DFT results

the reaction CH3CH2CH2C* → CH2CH2CH2C* + H* on Ru(0001); r²SCAN+rVV10//rev-vdW-DF2 (remark: the same calculation in rev-vdW-DF2 missed its lab check); activation energy from the adsorbed reactant 0.62 eV
CH2OH(a) → HCHO(a) + H(a) on the Mo(111) facet; r²SCAN+rVV10//rev-vdW-DF2 (remark: the same calculation in rev-vdW-DF2 missed its lab check); activation energy from the adsorbed reactant 0.50 eV